Computed values

crystal, space group, system, method, remark, magnetic moment [μ_B/atom], expt.
MnPt2Se6 (manganese platinum selenide), C2/m, -, PBEsol+U+SOC, -, 0.35, -
MnRuNiAl, F-43m, "(110) surface, 4.1 Å film", PBEsol, -, 0.85, -
Mn3Ge (manganese germanide), R-3m, -, r2SCAN, -, 2.34, "Mn3Ge (D0_22, I4/mmm): saturation moment per atom 0.23 μB (298 K, composition Mn3.4Ge)"
TaCo4Al3, I4/mmm, -, HSE12, -, 0.36, -
(1 0 0) CrB-type MnB surface, -, 8.7 Å film, LDA, -, 0.96, -
RhCoZnAl intermetallic, F-43m, "(1 1 0) slab, 4.1 Å film", HSE12s, -, 0.49, -
Mn2Fe3Ni2 intermetallic, C2/m, "(1 0 0) slab, 14.8 Å film", SCAN+rVV10, not the ground state, 2.25, -
Pu2Ni2In intermetallic, P4/mbm, "(1 0 0) slab, 14.2 Å film", LDA, not the ground state, 2.05, -